Relaxed structures from a DFT study of an O vacancy holding one H in amorphous Sn-Zn oxide (Sn:Zn = 1:1)

They can include metastable forms and reference structures, such as a clean host or a free molecule. Learned potentials proposed many of the starting structures, and made any amorphous part.

A periodic cell (HO92Sn31Zn31, charge -1), relaxed in HSE06:
155
Lattice="12.3916 0 0 0 12.3916 0 0 0 12.3916" pbc="T T T"
Sn 3.786 9.06 0.019
Zn 2.191 12.155 0.021
O 8.959 4.512 0.123
O 12.375 6.809 0.38
O 2.427 5.118 0.482
Zn 0.258 9.733 0.605
O 5.706 8.881 0.795
O 8.479 10.171 0.777
O 3.645 10.928 0.78
Sn 7.852 12.156 0.833
Zn 4.383 5.271 0.855
O 0.72 11.541 0.999
O 7.669 1.803 1.15
Sn 12.24 2.528 1.104
O 1.803 2.083 1.234
O 10.341 2.164 1.398
Zn 5.901 2.575 1.39
O 7.371 6.964 1.373
O 2.595 8.116 1.378
O 10.134 6.16 1.748
Sn 8.216 5.249 1.826
O 4.505 1.336 1.993
O 6.386 4.394 2.015
O 6.383 11.54 1.992
Zn 1.623 4.747 2.23
O 11.639 9.017 2.204
Zn 9.595 9.574 2.173
O 4.513 6.426 2.412
Zn 11.831 6.989 2.433
Sn 4.483 11.714 2.373
O 12.336 3.754 2.736
Sn 6.13 7.836 2.655
O 8.894 12.343 2.7
Sn 8.888 1.989 2.816
Zn 0.898 11.977 2.758
Sn 2.881 1.916 3.083
O 3.147 3.885 3.115
O 1.254 6.415 3.142
O 8.845 3.973 3.231
O 7.757 8.947 3.219
O 2.758 12.227 3.223
Sn 2.922 7.578 3.283
O 4.534 8.818 3.439
Zn 5.403 5.012 3.589
Zn 7.015 12.133 3.8
O 1.006 1.543 3.908
O 6.984 1.713 3.851
O 10.053 10.051 4.02
O 10.396 1.727 4.203
O 6.501 6.547 4.208
Sn 11.989 9.365 4.245
O 12.231 11.4 4.193
O 5.105 11.321 4.261
O 1.651 8.974 4.388
O 11.636 7.339 4.53
Zn 10.273 12.121 4.458
Sn 12.036 2.919 4.607
O 3.875 1.798 4.875
O 3.149 6.439 5.021
Sn 8.357 9.564 4.993
Zn 3.107 4.344 5.063
Zn 8.86 4.157 5.15
Zn 0.913 6.251 5.173
Zn 5.048 9.59 5.151
O 5.099 4.116 5.27
O 7.904 11.421 5.33
Sn 5.873 2.287 5.426
Zn 3.823 12.3 5.394
Zn 0.868 0.184 5.454
O 1.133 4.161 5.453
O 10.79 4.168 5.659
O 8.686 5.987 5.779
Zn 10.366 6.937 5.883
O 6.71 8.801 5.856
O 7.696 2.964 6.142
O 2.255 11.458 6.097
Sn 6.966 6.836 6.158
O 9.568 8.735 6.346
O 12.165 9.559 6.313
O 5.584 0.499 6.382
O 12.388 1.692 6.392
Sn 1.79 9.526 6.445
O 10.482 11.844 6.437
O 3.78 8.95 6.475
O 1.481 7.411 6.937
Sn 3.463 6.925 7.008
O 5.358 6.186 7.068
Zn 7.081 11.753 7.083
Zn 1.392 3.131 7.225
O 2.919 4.97 7.472
Zn 4.786 4.38 7.642
Sn 10.533 10.067 7.581
O 9.868 2.332 7.686
Sn 10.71 4.197 7.673
O 11.045 6.223 7.651
Sn 11.137 0.753 7.778
O 5.727 2.772 7.762
O 2.769 1.915 7.938
Zn 4.645 1.146 7.964
O 8.571 10.738 8.047
Sn 7.805 2.632 8.114
O 7.613 7.328 8.06
O 5.98 10.236 8.152
O 8.801 4.603 8.393
O 2.235 9.874 8.39
O 0.069 3.934 8.491
O 7.409 0.703 8.565
Zn 9.426 6.787 8.591
Zn 0.405 6.882 8.592
O 11.802 11.199 8.623
O 4.09 7.769 8.829
Sn 4.15 9.917 8.784
Sn 7.576 9.168 8.853
O 9.678 8.71 9.076
O 3.982 12.107 9.068
O 0.146 1.245 9.195
O 12.204 8.516 9.377
O 10.059 0.352 9.534
Zn 2.465 4.607 9.487
Sn 2.241 1.017 9.633
O 4.474 4.875 9.662
Zn 1.114 9.82 9.948
O 7.372 2.971 10.081
O 1.464 6.135 10.103
Sn 5.251 6.678 10.098
Sn 8.218 12.132 10.121
Zn 12.209 3.075 10.349
O 6.397 8.271 10.343
O 1.933 2.956 10.427
O 10.14 3.233 10.461
Sn 8.595 4.539 10.496
O 10.002 6.03 10.543
O 1.383 11.771 10.547
O 7.941 10.196 10.564
Sn 11.739 12.194 10.594
Zn 5.724 3.771 10.755
O 6.811 5.527 10.757
Sn 10.808 8.552 10.848
O 4.309 10.082 10.762
Zn 4.825 12.04 10.986
O 3.379 0.941 11.382
O 11.49 10.427 11.436
O 6.649 12.354 11.466
O 1.785 8.87 11.605
O 4.021 7.065 11.687
H 8.646 7.721 11.713
O 9.231 0.178 11.841
O 11.954 1.422 11.78
Zn 9.803 2.027 11.904
Sn 1.822 6.796 11.953
Zn 2.956 2.834 12.124
Sn 7.419 8.805 12.11
O 12.106 4.074 12.229
O 4.762 3.536 12.378
Sn 10.83 5.574 12.35

A periodic cell (HO92Sn31Zn31, charge +1), relaxed in r2SCAN:
155
Lattice="12.3916 0 0 0 12.3916 0 0 0 12.3916" pbc="T T T"
O 8.9 4.511 0.095
O 2.364 5.186 0.424
O 12.325 6.967 0.462
Zn 0.333 9.464 0.489
Zn 4.338 5.37 0.634
O 3.651 10.917 0.7
O 5.761 8.851 0.804
O 0.4 11.647 0.761
Sn 7.882 11.992 0.829
O 8.512 10.049 0.854
O 7.645 1.697 1.056
Sn 12.124 2.773 1.066
O 1.736 2.274 1.228
Zn 5.888 2.581 1.242
O 7.343 6.884 1.218
O 10.217 2.279 1.345
O 2.578 8.183 1.363
O 4.51 1.376 1.921
Sn 8.225 5.185 1.905
O 10.135 6.003 1.88
O 6.399 4.315 1.981
O 6.352 11.49 1.988
O 11.658 9.016 2.132
Zn 1.689 4.751 2.211
Zn 9.674 9.449 2.202
O 4.487 6.393 2.315
Sn 4.434 11.746 2.337
Zn 11.825 6.867 2.482
Sn 6.107 7.773 2.597
Zn 0.695 12.188 2.556
O 8.896 12.283 2.678
O 12.293 3.869 2.758
Sn 8.891 1.937 2.851
O 2.602 12.253 2.914
Sn 2.854 1.934 3.022
O 1.268 6.398 3.124
O 3.203 3.917 3.179
Sn 2.917 7.582 3.247
O 7.859 8.739 3.187
O 8.752 3.905 3.381
O 4.564 8.787 3.432
Zn 5.228 4.87 3.461
O 0.976 1.576 3.838
O 7.054 1.588 3.83
Zn 7.026 12 3.788
O 6.534 6.343 4.041
Sn 12.071 9.386 4.093
O 10.069 10.043 4.053
O 12.246 11.448 4.083
O 10.43 1.683 4.168
O 1.714 9 4.324
O 5.035 11.392 4.261
O 11.631 7.336 4.458
Zn 10.325 12.102 4.484
Sn 12.012 2.95 4.616
O 3.917 1.687 4.771
O 3.115 6.464 5.01
Sn 8.355 9.462 4.974
Zn 0.881 6.24 5.148
Zn 4.983 9.644 5.11
Zn 3.076 4.382 5.157
Sn 5.892 2.204 5.293
O 5.121 4.021 5.299
Zn 8.752 4.12 5.312
Zn 0.915 0.205 5.371
O 1.063 4.21 5.445
O 7.786 11.292 5.391
Zn 3.901 12.327 5.583
O 10.68 4.088 5.741
O 6.618 8.738 5.708
Zn 10.384 7.006 5.815
O 8.59 6.029 5.944
Sn 6.717 6.771 6.006
O 2.292 11.484 6.043
O 12.182 9.524 6.1
O 0.074 1.74 6.342
O 7.585 2.876 6.345
O 9.525 8.732 6.436
Sn 1.792 9.568 6.403
O 5.635 0.615 6.543
O 3.793 9.002 6.503
O 10.295 12.025 6.478
O 5.159 6.009 6.892
O 1.41 7.447 6.943
Sn 3.369 6.901 7.022
Zn 7.15 11.688 7.173
Zn 1.43 3.106 7.266
O 2.865 4.862 7.361
Sn 10.713 10.212 7.364
O 11.005 6.269 7.559
Zn 4.754 4.248 7.685
Sn 10.828 4.259 7.747
Sn 11.377 0.768 7.863
O 12.332 11.392 7.936
O 2.949 1.983 7.962
O 10.07 2.351 8.037
Zn 8.948 6.49 7.951
O 7.052 7.242 8.004
Zn 4.778 1.236 8.162
Sn 7.975 2.518 8.31
O 6.092 10.233 8.278
O 8.756 10.561 8.252
O 8.756 4.535 8.4
O 2.179 9.766 8.4
O 7.645 0.568 8.64
O 0.203 4.117 8.57
Zn 0.175 7.112 8.576
O 5.88 2.88 8.666
Sn 4.132 9.925 8.727
O 4.136 7.804 8.776
O 11.613 9.031 8.818
Sn 7.581 8.975 8.909
O 3.988 12.057 9.039
O 0.346 1.571 9.088
O 9.182 7.818 9.248
Zn 2.313 4.74 9.408
Zn 0.697 10.313 9.472
Sn 2.229 1.058 9.627
O 4.293 5.013 9.576
O 10.479 12.306 9.637
O 1.376 6.342 9.975
Sn 5.258 6.708 10.015
Sn 8.541 11.833 10.082
O 8.274 2.766 10.391
O 2.092 3.045 10.446
Zn 0.082 3.186 10.399
O 10.337 5.41 10.378
Zn 5.438 3.649 10.473
Sn 8.503 4.761 10.493
Sn 10.459 8.616 10.53
O 6.645 5.314 10.607
O 6.592 8.126 10.556
O 1.139 11.87 10.588
H 11.727 7.429 10.654
O 8.526 9.842 10.668
O 4.424 10.007 10.712
Zn 4.915 11.945 10.957
O 3.396 0.845 11.362
O 6.865 12.017 11.361
Sn 11.572 12.165 11.432
O 1.777 8.902 11.545
O 11.41 10.136 11.467
O 11.929 1.694 11.736
O 4.053 7.033 11.655
O 9.441 0.109 11.922
Sn 1.731 6.858 11.89
O 9.461 7.622 12.042
Zn 9.092 2.208 12.117
O 12.008 4.253 12.137
Zn 2.982 2.767 12.157
O 4.771 3.553 12.255
Sn 10.726 5.835 12.323
Sn 7.622 8.524 12.276
Zn 2.181 11.972 12.326
Sn 3.833 9.021 12.368

A periodic cell (HO92Sn31Zn31, charge +1), relaxed in HSE06:
155
Lattice="12.3916 0 0 0 12.3916 0 0 0 12.3916" pbc="T T T"
Sn 3.84 9.006 -0.001
O 8.885 4.507 0.091
O 2.346 5.212 0.427
O 12.311 6.962 0.453
Zn 0.304 9.472 0.487
Zn 4.315 5.38 0.634
O 3.65 10.896 0.719
O 5.766 8.82 0.814
O 0.398 11.64 0.754
Sn 7.88 12 0.813
O 8.487 10.053 0.855
O 7.646 1.698 1.056
Sn 12.113 2.784 1.064
O 1.723 2.319 1.246
Zn 5.888 2.596 1.238
O 7.363 6.881 1.244
O 10.22 2.27 1.344
O 2.611 8.159 1.377
O 4.491 1.395 1.902
Sn 8.228 5.168 1.895
O 10.127 5.992 1.867
O 6.413 4.311 2.007
O 6.339 11.527 1.954
O 11.653 9.012 2.148
Zn 1.688 4.737 2.219
Zn 9.665 9.466 2.203
O 4.498 6.373 2.33
Sn 4.434 11.777 2.316
Zn 11.82 6.873 2.483
Sn 6.115 7.752 2.609
Zn 0.706 12.172 2.557
O 8.882 12.288 2.653
Sn 8.897 1.93 2.842
O 12.283 3.845 2.767
O 2.609 12.274 2.89
Sn 2.849 1.94 3.024
O 1.267 6.393 3.117
O 3.195 3.908 3.203
O 7.848 8.747 3.202
Sn 2.922 7.562 3.251
O 8.758 3.895 3.365
O 4.573 8.735 3.449
Zn 5.243 4.872 3.492
O 7.07 1.595 3.842
Zn 7.024 12.005 3.765
O 0.99 1.572 3.858
O 10.437 1.674 4.148
O 6.536 6.354 4.067
Sn 12.068 9.377 4.103
O 10.07 10.049 4.053
O 12.251 11.432 4.078
O 5.03 11.371 4.221
O 1.705 8.977 4.322
O 11.632 7.339 4.465
Zn 10.34 12.103 4.497
Sn 12.017 2.932 4.616
O 3.95 1.671 4.736
O 3.088 6.454 5.015
Sn 8.359 9.48 4.97
Zn 0.89 6.236 5.14
Zn 4.991 9.627 5.097
Zn 3.064 4.378 5.175
Sn 5.902 2.191 5.298
O 5.116 3.992 5.335
Zn 8.75 4.122 5.301
Zn 0.907 0.184 5.385
O 7.774 11.295 5.376
O 1.051 4.19 5.46
Zn 3.907 12.315 5.542
O 10.677 4.058 5.736
O 6.64 8.752 5.716
Zn 10.38 7.015 5.823
O 8.59 6.03 5.955
Sn 6.739 6.8 6.017
O 2.304 11.458 6.013
O 12.197 9.532 6.102
O 0.053 1.722 6.344
O 7.584 2.874 6.354
O 9.537 8.754 6.415
Sn 1.809 9.552 6.386
O 5.632 0.616 6.541
O 3.791 8.978 6.485
O 10.287 12.019 6.49
O 5.169 6.045 6.861
Sn 3.379 6.909 7.016
O 1.427 7.457 6.958
Zn 7.163 11.689 7.176
Zn 1.402 3.084 7.283
O 2.88 4.882 7.367
Sn 10.715 10.213 7.358
O 11.002 6.251 7.556
Sn 10.818 4.246 7.723
Zn 4.788 4.28 7.659
Sn 11.363 0.77 7.869
O 12.322 11.41 7.905
O 2.928 1.959 7.978
O 10.062 2.347 8.033
Zn 8.957 6.487 7.975
O 7.072 7.258 8.006
Zn 4.763 1.234 8.156
Sn 7.972 2.518 8.31
O 6.087 10.219 8.294
O 8.753 10.56 8.252
O 8.777 4.527 8.41
O 2.202 9.785 8.377
O 7.669 0.573 8.645
O 0.17 4.102 8.569
Zn 0.175 7.108 8.576
O 5.886 2.881 8.659
O 4.157 7.811 8.771
O 11.605 9.06 8.822
Sn 4.137 9.922 8.751
Sn 7.584 8.983 8.919
O 0.34 1.563 9.088
O 4 12.047 9.053
O 9.197 7.857 9.231
Zn 2.338 4.754 9.412
Zn 0.699 10.345 9.414
Sn 2.215 1.064 9.641
O 4.318 5.04 9.56
O 10.484 12.302 9.643
O 1.37 6.339 9.995
Sn 5.261 6.727 10.027
Sn 8.55 11.831 10.078
O 8.277 2.774 10.381
O 2.093 3.045 10.444
Zn 0.085 3.182 10.402
O 10.302 5.462 10.399
Zn 5.446 3.677 10.463
Sn 8.502 4.754 10.497
Sn 10.449 8.634 10.532
O 6.661 5.335 10.585
O 6.607 8.125 10.564
O 1.124 11.869 10.575
H 11.727 7.468 10.667
O 8.52 9.855 10.665
O 4.41 9.992 10.731
Zn 4.922 11.936 10.942
O 6.877 12.03 11.349
O 3.373 0.83 11.357
Sn 11.572 12.165 11.432
O 11.375 10.151 11.485
O 1.784 8.889 11.586
O 4.061 7.039 11.652
O 11.943 1.68 11.755
O 9.439 0.111 11.912
Sn 1.715 6.866 11.898
O 9.451 7.643 12.04
Zn 9.084 2.204 12.12
O 11.962 4.247 12.134
Zn 2.986 2.743 12.159
O 4.768 3.564 12.245
Sn 10.712 5.847 12.324
Sn 7.62 8.52 12.289
Zn 2.18 11.925 12.306

A periodic cell (HO92Sn31Zn31, charge +1), relaxed in r2SCAN:
155
Lattice="12.3916 0 0 0 12.3916 0 0 0 12.3916" pbc="T T T"
Sn 3.8 9.085 0.027
O 0.039 4.179 0.135
O 8.909 4.486 0.117
Zn 2.173 12.197 0.077
O 2.279 5.541 0.475
Zn 4.249 5.477 0.628
O 3.766 11.083 0.623
Zn 0.559 9.64 0.748
O 5.771 8.963 0.784
O 8.585 10.213 0.828
O 0.482 11.674 0.884
Sn 7.848 12.135 0.935
O 7.647 1.843 1.153
O 1.806 2.056 1.224
Sn 12.215 2.54 1.225
O 7.467 7.048 1.174
Zn 5.846 2.677 1.299
O 10.249 2.361 1.404
O 2.482 8.72 1.565
O 10.187 6.063 1.74
O 6.36 4.468 1.937
Sn 8.197 5.291 1.885
O 4.555 1.389 2.031
O 6.378 11.48 2.092
Zn 1.591 4.831 2.178
O 11.686 8.951 2.21
Zn 9.72 9.562 2.178
O 4.449 6.56 2.283
Sn 4.454 11.733 2.399
Zn 11.716 6.912 2.578
Sn 6.136 7.893 2.576
Zn 0.762 12.107 2.685
O 8.897 12.387 2.736
O 12.321 3.8 2.83
Sn 8.887 2.034 2.894
O 2.658 12.238 3.049
Sn 2.863 1.952 3.06
O 3.125 3.957 3.1
O 1.215 6.517 3.066
O 7.865 8.871 3.144
O 8.759 4.013 3.349
Sn 2.891 7.72 3.258
Zn 5.228 5.044 3.449
O 4.587 8.907 3.438
O 7.018 1.698 3.85
O 0.963 1.548 3.859
Zn 6.991 12.121 3.853
O 6.559 6.478 4.017
O 10.072 10.098 4.028
O 10.399 1.726 4.233
O 12.244 11.414 4.176
Sn 12.009 9.368 4.251
O 1.655 9.024 4.444
O 5.026 11.464 4.361
Zn 10.3 12.14 4.513
O 11.627 7.307 4.555
Sn 12.02 2.94 4.683
O 3.818 1.804 4.874
Sn 8.337 9.562 4.941
O 3.145 6.506 4.965
Zn 3.099 4.378 5.131
O 5.128 4.132 5.212
Zn 0.944 6.25 5.15
Zn 4.974 9.687 5.17
Sn 5.827 2.288 5.301
Zn 8.759 4.092 5.306
Zn 0.882 0.188 5.417
O 7.861 11.415 5.37
O 1.104 4.194 5.462
Zn 3.815 12.385 5.625
O 6.637 8.803 5.712
O 10.698 4.109 5.765
O 8.632 5.956 5.833
Zn 10.322 6.877 5.831
Sn 6.894 6.845 6.026
O 2.235 11.498 6.185
O 7.533 2.916 6.329
O 9.518 8.699 6.306
O 12.126 9.502 6.301
O 0.05 1.677 6.402
O 5.568 0.696 6.548
O 3.763 9.001 6.527
Sn 1.756 9.546 6.504
O 10.476 11.907 6.477
O 1.472 7.398 6.936
O 5.347 6.126 6.979
Sn 3.472 6.917 7.001
Zn 7.047 11.772 7.119
Zn 1.435 3.025 7.202
O 3.017 4.88 7.291
Sn 10.481 10.088 7.515
Zn 4.883 4.35 7.714
O 10.979 6.224 7.662
Sn 10.778 4.177 7.786
Sn 11.297 0.633 7.933
O 9.998 2.262 7.944
O 2.9 1.969 8.01
O 7.48 7.405 7.958
O 8.561 10.781 8.037
O 5.964 10.26 8.145
Zn 4.772 1.249 8.235
Sn 7.927 2.537 8.277
Zn 9.285 6.848 8.322
O 8.761 4.503 8.401
O 0.219 3.988 8.451
Zn 0.292 6.937 8.502
O 2.154 9.786 8.482
O 11.918 11.042 8.523
O 7.391 0.648 8.668
O 5.849 2.928 8.664
O 4.215 7.801 8.804
Sn 7.567 9.212 8.838
Sn 4.103 9.942 8.779
O 9.688 8.741 9
O 3.935 12.071 9.097
O 0.252 1.378 9.175
Zn 2.393 4.518 9.302
Sn 2.203 0.977 9.646
O 4.293 5.006 9.622
O 10.234 0.133 9.71
O 12.153 8.324 9.726
O 1.502 6.135 9.814
Zn 0.777 9.997 9.835
Sn 5.269 6.679 10.11
Sn 8.304 12.143 10.216
O 8.195 2.632 10.413
Zn 12.348 3.122 10.362
O 9.121 6.551 10.387
O 1.967 2.98 10.459
Zn 5.438 3.646 10.536
O 10.647 4.408 10.511
Sn 8.557 4.603 10.462
H 8.252 7.016 10.488
O 6.821 7.955 10.47
O 6.66 5.215 10.623
O 7.916 10.201 10.592
O 4.513 9.976 10.744
O 1.183 11.82 10.685
Sn 10.555 8.512 10.926
Zn 4.843 11.945 11.145
Sn 11.561 12.175 11.298
O 3.393 0.919 11.371
Sn 1.544 6.88 11.602
O 1.824 8.891 11.565
O 11.46 10.207 11.636
O 6.718 12.376 11.565
O 4.109 7.121 11.711
O 11.895 1.665 11.796
O 9.373 0.189 12.005
Zn 2.954 2.758 12.121
O 11.923 7.021 12.131
Zn 9.132 2.216 12.168
Sn 7.592 8.796 12.207
O 4.67 3.627 12.316
Sn 10.865 5.316 12.359

A periodic cell (HO92Sn31Zn31, charge +1), relaxed in HSE06:
155
Lattice="12.3916 0 0 0 12.3916 0 0 0 12.3916" pbc="T T T"
O 0.041 4.057 0.099
O 8.847 4.525 0.132
Sn 10.843 5.193 0.108
O 11.898 6.901 0.081
Sn 3.83 9.045 0.051
Zn 2.166 12.18 0.055
O 2.217 5.645 0.413
Zn 4.175 5.518 0.606
O 3.802 11.06 0.638
O 5.783 8.996 0.833
O 8.578 10.223 0.81
Sn 7.837 12.162 0.888
Zn 0.798 9.578 1.001
O 0.695 11.49 1.021
O 7.625 1.862 1.144
O 1.802 1.957 1.218
Sn 12.216 2.401 1.157
O 7.496 7.101 1.194
O 10.242 2.412 1.337
Zn 5.831 2.712 1.277
O 2.574 8.752 1.648
O 6.355 4.498 1.927
Sn 8.172 5.31 1.901
O 10.156 5.96 1.855
O 4.54 1.414 2.013
Zn 1.551 4.837 2.096
O 6.396 11.529 2.065
Zn 9.737 9.637 2.178
O 4.451 6.552 2.311
O 11.704 8.978 2.265
Sn 4.485 11.772 2.372
Zn 11.735 6.966 2.502
Sn 6.154 7.905 2.605
O 8.914 0.015 2.674
Sn 8.892 2.041 2.842
O 12.344 3.697 2.753
Zn 0.889 12.008 2.773
Sn 2.855 1.96 3.057
O 3.064 3.949 3.057
O 1.233 6.511 3.064
O 7.846 8.926 3.168
O 2.755 12.254 3.178
O 8.707 3.986 3.332
Sn 2.914 7.683 3.299
Zn 5.271 5.072 3.453
O 4.609 8.817 3.532
Zn 7.016 12.131 3.831
O 1.002 1.534 3.914
O 7.05 1.702 3.866
O 6.626 6.491 4.017
O 10.079 10.113 4.038
O 10.425 1.726 4.164
O 12.268 11.393 4.232
Sn 12.001 9.363 4.311
O 5.067 11.426 4.323
O 1.642 8.995 4.494
Zn 10.334 12.147 4.457
Sn 12.035 2.936 4.625
O 11.635 7.324 4.555
O 3.838 1.832 4.851
O 3.113 6.497 5.009
Sn 8.347 9.584 4.955
Zn 3.092 4.385 5.075
Zn 0.937 6.266 5.13
O 5.112 4.138 5.174
Zn 4.99 9.679 5.207
Sn 5.827 2.302 5.276
Zn 8.74 4.099 5.271
O 1.094 4.191 5.447
O 7.863 11.424 5.358
Zn 0.898 0.191 5.466
Zn 3.802 12.372 5.502
O 10.705 4.117 5.687
O 6.669 8.805 5.739
Zn 10.311 6.899 5.813
O 8.635 5.956 5.855
Sn 6.918 6.861 6.042
O 2.256 11.48 6.205
O 7.476 2.986 6.339
O 9.546 8.727 6.296
O 0.018 1.692 6.401
O 12.132 9.531 6.374
O 10.487 11.897 6.442
O 5.56 0.712 6.503
Sn 1.761 9.541 6.536
O 3.759 9.005 6.577
O 5.35 6.155 6.951
Sn 3.462 6.909 7.033
O 1.477 7.41 6.986
Zn 7.022 11.784 7.097
Zn 1.425 3.095 7.191
O 3.011 4.88 7.32
Sn 10.467 10.132 7.529
O 10.996 6.23 7.638
Sn 10.735 4.198 7.691
Zn 4.895 4.385 7.709
Sn 11.188 0.743 7.814
O 9.905 2.317 7.786
O 2.84 1.945 7.989
O 7.524 7.437 7.97
O 8.535 10.753 7.981
Zn 4.752 1.24 8.182
O 5.945 10.246 8.171
Sn 7.875 2.579 8.273
O 8.792 4.527 8.414
Zn 9.339 6.899 8.367
O 0.096 3.868 8.46
Zn 0.282 6.903 8.526
O 2.119 9.754 8.528
O 7.344 0.677 8.638
O 5.813 2.935 8.648
O 11.806 11.112 8.654
O 4.228 7.789 8.821
Sn 7.566 9.231 8.836
Sn 4.08 9.933 8.783
O 9.791 8.788 9.009
O 3.932 12.057 9.06
O 0.147 1.221 9.226
Zn 2.465 4.491 9.368
O 10.052 0.312 9.547
Sn 2.235 0.948 9.62
O 4.33 5.039 9.623
O 1.467 6.043 9.816
Zn 0.856 9.834 10.028
Sn 5.299 6.702 10.132
O 12.217 8.077 10.059
Sn 8.207 12.187 10.207
O 8.134 2.705 10.375
O 1.949 2.921 10.432
Zn 12.329 3.13 10.411
O 9.121 6.594 10.381
Zn 5.473 3.678 10.541
Sn 8.583 4.654 10.467
H 8.251 7.045 10.475
O 6.852 7.989 10.489
O 10.623 4.404 10.624
O 6.686 5.251 10.583
O 7.934 10.225 10.566
O 1.328 11.78 10.616
O 4.46 9.949 10.746
Sn 11.677 12.217 10.691
Sn 10.488 8.655 10.991
Zn 4.799 11.905 11.156
O 3.402 0.91 11.345
O 11.507 10.364 11.374
Sn 1.293 6.883 11.548
O 6.64 12.36 11.552
O 1.857 8.822 11.652
O 11.918 1.499 11.76
O 4.282 7.14 11.772
O 9.238 0.242 11.908
Zn 9.093 2.214 12.122
Zn 2.963 2.701 12.113
Sn 7.561 8.822 12.227
O 4.639 3.649 12.3

A periodic cell (HO92Sn31Zn31, charge +1), relaxed in r2SCAN:
155
Lattice="12.3916 0 0 0 12.3916 0 0 0 12.3916" pbc="T T T"
O 8.879 4.627 0.041
Zn 2.217 12.127 0.022
O 2.236 5.283 0.328
O 12.231 6.952 0.359
Zn 4.211 5.409 0.613
O 3.81 11.002 0.568
Sn 7.864 12.026 0.693
O 5.765 8.867 0.758
Sn 12.117 2.674 0.902
Zn 0.89 9.562 0.925
O 8.552 10.078 0.879
O 7.625 1.776 0.977
O 0.722 11.508 0.978
O 1.718 2.188 1.109
O 10.222 2.249 1.225
Zn 5.866 2.644 1.208
O 7.462 7.058 1.351
O 2.577 8.628 1.552
Zn 10.255 10.016 1.73
O 6.34 11.656 1.849
O 4.476 1.424 1.872
O 6.359 4.42 1.937
Sn 8.206 5.245 1.897
O 10.128 6.04 1.854
Zn 1.607 4.8 2.122
O 11.891 9.03 2.23
O 4.412 6.474 2.289
Sn 4.465 11.77 2.303
Zn 11.779 6.974 2.464
O 8.959 12.261 2.459
O 12.289 3.791 2.607
Sn 6.024 7.892 2.615
Sn 8.883 1.88 2.739
Zn 0.766 12.066 2.726
Sn 2.826 1.949 2.957
O 2.696 12.244 3.045
O 3.113 3.937 3.076
O 1.232 6.446 3.063
O 7.107 9.447 3.248
O 8.74 3.854 3.253
Sn 2.848 7.646 3.287
Zn 5.258 5.013 3.47
O 4.466 8.769 3.573
Zn 7.115 11.783 3.67
O 0.98 1.546 3.816
O 7.094 1.48 3.778
O 10.106 10.092 3.801
O 10.388 1.607 4.128
O 6.538 6.476 4.064
H 8.919 7.642 4.201
O 5.104 11.385 4.226
O 12.239 11.425 4.244
Sn 11.993 9.381 4.29
Sn 11.991 2.921 4.474
O 11.671 7.333 4.547
O 1.639 8.992 4.464
Zn 10.204 12.032 4.564
O 3.865 1.719 4.737
Sn 8.437 9.318 4.705
O 3.068 6.444 5.013
Sn 5.851 2.16 5.146
Zn 3.064 4.361 5.054
Zn 0.872 6.228 5.138
Zn 5.189 9.623 5.125
O 5.096 4.027 5.216
Zn 8.682 4.018 5.17
O 8.125 11.294 5.268
Zn 0.909 0.204 5.42
O 1.044 4.182 5.386
Zn 3.842 12.279 5.428
O 10.668 4.105 5.505
Zn 10.171 6.952 5.636
O 6.784 8.788 5.898
O 8.63 5.809 5.956
Sn 6.935 6.815 6.067
O 2.274 11.503 6.148
O 0.046 1.758 6.285
O 7.441 2.926 6.251
O 9.627 8.804 6.297
O 5.622 0.58 6.428
O 12.201 9.583 6.397
O 3.851 9.031 6.545
Sn 1.833 9.544 6.465
O 10.681 11.877 6.594
O 5.321 6.105 6.925
Sn 3.455 6.872 7.001
O 1.491 7.418 7.02
Zn 7.182 11.69 6.961
Zn 1.467 3.078 7.117
O 2.958 4.792 7.272
Sn 10.677 4.232 7.499
Zn 4.9 4.279 7.507
O 11.079 6.201 7.488
Sn 10.526 10.077 7.532
O 9.814 2.366 7.577
Sn 11.226 0.987 7.75
O 2.884 1.908 7.903
Zn 4.784 1.19 8.055
O 7.502 7.217 8.08
Sn 7.843 2.559 8.204
O 8.624 10.74 8.161
O 6.1 10.222 8.252
O 12.262 3.534 8.442
O 8.731 4.53 8.38
Zn 9.369 6.643 8.385
O 2.173 9.832 8.445
O 7.443 0.633 8.517
Zn 0.264 6.887 8.544
O 5.809 2.898 8.612
Sn 4.167 9.895 8.669
O 4.18 7.768 8.784
O 9.74 8.471 8.889
Sn 7.64 9.053 8.874
O 0.335 0.729 8.991
O 3.997 12.021 8.975
Zn 2.536 4.438 9.289
O 11.514 10.423 9.285
O 10.23 0.344 9.444
Sn 2.295 0.819 9.529
O 4.364 5.03 9.497
O 1.374 5.868 9.819
Zn 1.068 9.675 9.986
Sn 8.374 11.973 9.973
Sn 5.276 6.712 10.089
O 12.261 7.986 10.142
O 8.27 2.732 10.31
O 1.988 2.854 10.315
O 10.145 5.714 10.265
Zn 0.052 3.22 10.363
Zn 5.402 3.647 10.447
Sn 8.454 4.707 10.445
O 6.759 8.048 10.527
O 8.476 9.949 10.61
O 6.618 5.278 10.663
Sn 10.576 9.006 10.65
O 4.434 9.91 10.658
O 1.338 11.604 10.667
Sn 11.71 12.106 10.774
Zn 4.846 11.836 11.061
O 3.424 0.845 11.288
O 6.757 12.044 11.286
O 11.993 1.565 11.55
Sn 1.45 6.756 11.58
O 1.921 8.754 11.563
O 9.303 0.151 11.73
O 4.116 7.018 11.7
O 9.547 7.762 11.906
O 11.245 10.409 11.914
Zn 9.107 2.127 12.011
Zn 2.969 2.686 12.041
O 11.828 4.201 11.988
O 4.683 3.587 12.22
Sn 10.617 5.882 12.274
Sn 7.67 8.579 12.301
Sn 3.866 8.999 12.374
